Calculated properties

1. Li2CaRu3P3 (P4/nmm, tetragonal): the learned potential PET-MAD, at its own relaxed structure and not DFT's MLIP equilibrium volume V0 16.54 Å3/atom, MLFF formation energy at the MLFF-optimized geometry -0.833 eV/atom, MLIP hull distance at the MLIP-optimized geometry 37 meV/atom
2. HfOCl (Pmmn, orthorhombic): the learned potential PET-MAD, at its own relaxed structure and not DFT's MLIP equilibrium volume V0 19.11 Å3/atom, MLFF formation energy at the MLFF-optimized geometry -2.593 eV/atom, MLIP hull distance at the MLIP-optimized geometry 226 meV/atom
3. HgPt2I6 (P21/c, monoclinic): a learned potential, which relaxed it where DFT didn't MLIP equilibrium volume V0 36.77 Å3/atom, MLFF formation energy at the MLFF-optimized geometry -0.170 eV/atom, MLIP hull distance at the MLIP-optimized geometry 47 meV/atom
4. KFe2TcS4 (Cm, monoclinic): a learned potential, which relaxed it where DFT didn't MLIP equilibrium volume V0 24.31 Å3/atom, MLFF formation energy at the MLFF-optimized geometry -0.634 eV/atom, MLIP hull distance at the MLIP-optimized geometry 128 meV/atom
5. RbV2O5 (P4/n, tetragonal): the learned potential PET-OMATPES, at its own relaxed structure and not DFT's MLIP equilibrium volume V0 17.75 Å3/atom, MLFF formation energy at the MLFF-optimized geometry -2.534 eV/atom, MLIP hull distance at the MLIP-optimized geometry 16 meV/atom
6. KYTiS4 (Pmma, orthorhombic): the learned potential PET-MAD, at its own relaxed structure and not DFT's MLIP equilibrium volume V0 26.77 Å3/atom, MLFF formation energy at the MLFF-optimized geometry -1.857 eV/atom, MLIP hull distance at the MLIP-optimized geometry 52 meV/atom
7. BaCdAs (Cmcm): a learned potential, which relaxed it where DFT didn't MLIP equilibrium volume V0 32.32 Å3/atom, MLFF formation energy at the MLFF-optimized geometry -0.685 eV/atom, MLIP hull distance at the MLIP-optimized geometry 250 meV/atom
8. ZrMnAs (P4/nmm, tetragonal): a learned potential, which relaxed it where DFT didn't MLIP equilibrium volume V0 16.00 Å3/atom, MLFF formation energy at the MLFF-optimized geometry -0.858 eV/atom, MLIP hull distance at the MLIP-optimized geometry 9 meV/atom